DFT results

Crystal; System; Method; Nuclear quadrupole coupling constant (NQCC) of gallium-69 [MHz]; η; Site spin magnetisation (Voronoi-cell integration) [electrons]; Site-projected net spin of s character (PAW sphere) [electrons]; Integrated p spin density inside the atomic PAW sphere [electrons]; Atomic d spin population ρd (PAW sphere) [electrons]
GaN (gallium nitride); Fe–Ca complex (Fe_Ga–Ca_Ga), charge 0, spin 2, about Cs symmetry, nucleus: Ga with 4 N at 1.94 to 1.97 Å, 3.16 Å from the atom with the most spin, mean of 2 alike; HSE; 7.57; 0.69; 0.009; 0.002; 0.005; 0.003